According to DFT (PBE), rhombohedral InFeCrO4 in No. 160 has a net spin moment of 1.07 μB/atom.

At the DFT (PBEsol) level, O3-sodium chromite in No. 166 (-1% uniaxial deformation along [1-100]) (remark: not the ground state) shows a net spin moment of 0.75 μB/atom.

At the DFT (PBEsol) level, NaLaFeTaO6 in F-43m (remark: doubtful) shows a net spin moment of 0.42 μB/atom.

At the DFT (PBEsol) level, hexagonal Au2CoSn in No. 187 (remark: not the ground state) shows a net spin moment of 0.47 μB/atom.